glassy InGaZnO4, O atom (bonded to 1 In, 1 Ga and 1 Zn; to 2 In and 1 Ga without the defect; 3.33 Å from the defect) at interstitial H (charge -1; as a hydroxyl; nearest metals Ga at 2.4 Å, In at 2.6 Å, Ga at 2.7 Å, Zn at 2.8 Å and In at 3.3 Å) / LAK on r2SCAN geometries (remark: such values missed their lab check; a learned potential made the glass; it may ionize in a larger cell; metals trap two of the electrons, and in HSE06 such forms are almost never as stable as charge +1) / ¹⁷O quadrupolar coupling constant C_Q 3.02 MHz